First-principles data

DFT-r2SCAN gives Ti2BiS (space group R-3m) a hyperbolic bandwidth of 0.00 eV and an average imaginary part of the interband relative permittivity (800–2500 nm) of 39.
r2SCAN+rVV10 predicts that AuSn2Sb2 (space group Pbam, no. 55) has a hyperbolic bandwidth of 0.00 eV and an average imaginary part of the interband relative permittivity (800–2500 nm) of 65.
DFT-r2SCAN gives GaSn (space group Pmmn, no. 59) a hyperbolic bandwidth of 0.00 eV and an average imaginary part of the interband relative permittivity (800–2500 nm) of 60.
DFT-r2SCAN predicts that Pt2Cu3Zn4 (space group C2/m, no. 12) has a hyperbolic bandwidth of 0.00 eV and an average imaginary part of the interband relative permittivity (800–2500 nm) of 38.
DFT-r2SCAN gives Ba2Ag4AuZn3 (space group P-4m2, no. 115) a hyperbolic bandwidth of 0.00 eV and an average imaginary part of the interband relative permittivity (800–2500 nm) of 33.
DFT-r2SCAN predicts that Pt5Zn2Ge (space group Pbam) has a hyperbolic bandwidth of 0.00 eV and an average imaginary part of the interband relative permittivity (800–2500 nm) of 50.
DFT-r2SCAN gives Hf3RhN (space group Cmcm, no. 63) a hyperbolic bandwidth of 0.00 eV and an average imaginary part of the interband relative permittivity (800–2500 nm) of 33.
DFT-r2SCAN gives Sc6RhCu5 (space group Cmmm, no. 65) a hyperbolic bandwidth of 0.00 eV and an average imaginary part of the interband relative permittivity (800–2500 nm) of 22.
DFT-r2SCAN predicts that Ir2In3 (space group P-3m1, no. 164) has a hyperbolic bandwidth of 0.00 eV and an average imaginary part of the interband relative permittivity (800–2500 nm) of 24.
DFT-r2SCAN predicts that CaGa2Bi (space group P4/mmm, no. 123) has a hyperbolic bandwidth of 0.00 eV and an average imaginary part of the interband relative permittivity (800–2500 nm) of 59.
DFT-r2SCAN gives PtAuZn6 (space group R-3m) a hyperbolic bandwidth of 0.00 eV and an average imaginary part of the interband relative permittivity (800–2500 nm) of 14.
DFT-r2SCAN predicts that Mg5Zn4Sn (space group P4/mmm, no. 123) has a hyperbolic bandwidth of 0.00 eV and an average imaginary part of the interband relative permittivity (800–2500 nm) of 54.
DFT-r2SCAN gives Ac2MgGa7 (space group P-4m2) a hyperbolic bandwidth of 0.00 eV and an average imaginary part of the interband relative permittivity (800–2500 nm) of 44.
DFT-r2SCAN predicts that Ta6ReTc (space group I4/mmm, no. 139) has a hyperbolic bandwidth of 0.00 eV and an average imaginary part of the interband relative permittivity (800–2500 nm) of 20.
DFT-r2SCAN predicts that Sr2Nb5O9 (space group P4/mmm, no. 123) has a hyperbolic bandwidth of 0.48 eV and an average imaginary part of the interband relative permittivity (800–2500 nm) of 10.
DFT-r2SCAN gives YHf2Zn6 (space group P6/mmm, no. 191) a hyperbolic bandwidth of 0.00 eV and an average imaginary part of the interband relative permittivity (800–2500 nm) of 27.